monoclinic Y3Ga2InN6 in Cm
functional: DFT (PBEsol)
hole eff. mass (directional harmonic avg.): 0.572 mₑ

monoclinic SnSi5C6 in Pm
functional: HSE06 hybrid DFT
computed VBM–CBM gap: 1.69 eV

rock-salt titanium mononitride(110) slab, 7.5 Å film
functional: MEAM (force field)
surface energy σ: 3.27 J m⁻²

orthorhombic MgFeF4(100) slab in Cmmm, 13.3 Å film
functional: r2SCAN meta-GGA
total magnetic moment per atom: 0.67 μB per atom

ZrSi2-type hafnium disilicide(001) slab, 7.3 Å film
functional: DFT (PBE)
average DOS within approximately ±0.2 eV of the Fermi level: 0.353 states/eV per atom

orthorhombic Ta2O5 (tantala) in Pmmn, (010) face, 19.5 Å film
functional: HSE06@PBE
ionization energy: 6.81 eV

cubic Li2PdIn in F-43m
functional: DFT-LDA
average DOS within approximately ±0.2 eV of the Fermi level: 0.360 states/eV per atom
mean Fermi speed: 9.023 10⁵ m/s

alpha-cesium chloride
functional: PET-OMAD-S (machine-learned potential)
incompressibility: 18 GPa
measured: bulk modulus 17.12 GPa (CsCl structure, Murnaghan fit to 45 kbar, piston displacement compression)